Calculated properties

| Crystal | Space group | Method | Result |
|---|---|---|---|
| Ge3WO6 | C2/c | r²SCAN+rVV10 | density 5.43 g/cm³; energy above competing phases 154 meV/atom; cohesive energy 5.41 eV/atom |
| Ir7Zn5B3 | Pmma | r²SCAN | density 15.17 g/cm³; energy above competing phases -3 meV/atom; cohesive energy 5.37 eV/atom; states at Fermi level 0.26 per eV per atom |